Computed values

Task: estimate the r²SCAN result for an Al dopant on a Si site in orthorhombic PtSi (Al doping level: 12.5%).
Answer: near-Fermi-level density of states (DOS, window half-width ≈ 0.4 eV) 0.208 states/eV per atom

Task: estimate the r²SCAN+rVV10 result for the (110) rock salt CdO surface (5.0 Å thin film).
Answer: near-Fermi-level density of states (DOS, window half-width ≈ 0.2 eV) 0.274 states/eV per atom

Q: What does r²SCAN give for the (112̄0) ordered Cd₀.₅Zn₀.₅S surface in P3m1, #156 (3.9 Å thin film)?
A: The surface formation energy is 0.3 J/m^2.

Task: estimate the PET-MAD-S 1.6 (machine-learned potential) result for WMoC in P3m1, #156.
Answer: elastic modulus C44 114.3 GPa, isotropic Poisson ratio (VRH) 0.310, speed of sound (longitudinal, polycrystalline) 5.934 km/s, v_t (polycrystal) 3.113 km/s and Θ_D (elastic) 446.9 K

Task: estimate the PBEsol result for the (010) surface of TlTaS3 in Pnma (5.2 Å film).
Answer: EA 5.1 eV

Q: What does PBE give for the (100) surface of CaLi2 in I4/mmm (9.5 Å film)?
A: The near-Fermi-level density of states (DOS, window half-width ≈ 0.2 eV) is 0.826 states/eV per atom.

Q: What does PBEsol give for K₄PtPd in R3̄m, #166 (remark: doubtful)?
A: The electron effective mass m* is 0.43 mₑ.

Q: What does SevenNet-0 (machine-learned potential) give for CoNi₃Pd₄ in R3̄m, #166?
A: The polycrystalline shear modulus in the Voigt-Reuss-Hill approximation is 51.55 GPa, the Hill-averaged Young's modulus is 139.6 GPa, the elastic modulus C11 is 240.2 GPa, the elastic modulus C12 is 105.3 GPa, the elastic modulus C13 is 109.6 GPa and the elastic modulus C33 is 323.8 GPa.